Computed values

We ran r2SCAN+rVV10 on C4H12N6 (P21/c) and found that its b-axis electron effective mass is 1.1 m0, its electron effective mass m$_e$* at 13° from a is 1.6 m0 and its electron effective mass along a direction 13° from the reciprocal axis c* is 4.4 m0.
We ran DFT-r2SCAN on Al$_2$AgLa$_2$ (C2/m) and found that its spectral width of the indefinite-permittivity range is 0.00 eV and its average interband contribution to Im(ε) in the 800–2500 nm range is 37.
When Sn$_3$I$_4$Br$_2$ (P$\bar{3}$m1) is calculated with r2SCAN+rVV10, the energy separation ΔE to the next valence band is 0.38 eV.
When Cs3RbCu2As2 (Pm) is calculated with r2SCAN+rVV10, the volume per atom is 32.9 Å³ per atom.
When WCoSmNaO$_6$ (P2$_1$) is calculated with r2SCAN+U, the E$_f$ is -2.53 eV per atom.
We ran DFT-r2SCAN on GaNi$_{14}$Hf (P4/mmm) and found that its free-carrier plasma frequency is 3.25 eV, its Fermi velocity v$_F$ (rms) is 2.06 ×10⁵ m/s, its ρ$_0$ × λ is 13.6 ×10⁻¹⁶ Ω m², its plasma frequency along the direction where it is lowest is 2.78 eV, its Drude plasma energy (maximum over directions) is 3.46 eV and its ρ$_{0λ}$ along the best axis is 12.7 ×10⁻¹⁶ Ω m².
When MoWMg$_2$O$_6$ (P1) is calculated with r2SCAN+U, the single-crystal elastic constant C44 is 101 GPa, the single-crystal elastic constant C55 is 87.1 GPa, the single-crystal elastic constant C66 is 85.1 GPa, the single-crystal elastic constant C14 is -12.5 GPa, the single-crystal elastic constant C15 is -3.7 GPa and the single-crystal elastic constant C16 is 0.9 GPa.
When Na4SeS (I41/amd) is calculated with r2SCAN+rVV10, the m$_e$* is 0.29 m0.